Calculated properties

When F(C) in 4H-silicon carbide (4H polytype, charge +1, on the C site with 4 Si at 1.89 Å, atom: C with 4 Si at 1.86 to 1.91 Å, 3.2 Å from the defect) is calculated with r²SCAN ΔSCF (remark: such values missed their lab check), the C 1s BE shift referenced to the same crystallographic site in the pristine host is 0.79 eV, the C 1s XPS chemical shift vs. the mean of all carbon sites in the defect-free crystal is 0.76 eV, the C 1s initial-state CLS vs. the equivalent site in defect-free bulk is 0.85 eV and the final-state contribution to the C 1s core-level shift relative to the same site in the perfect crystal is -0.06 eV.
When the gas-phase reaction AlF(OH)2 → AlF(OH) + OH is calculated with ωB97M-V//PBE0-D3(BJ) (remark: not checked against measurements), the ΔH_diss(298 K) of the bond is 538.9 kJ/mol, the ΔG_rxn at 298 K and 1 bar is 492 kJ/mol, the ΔG_rxn at 500 K and 1 bar is 461 kJ/mol and the ΔG_rxn at 700 K and 1 bar is 430 kJ/mol.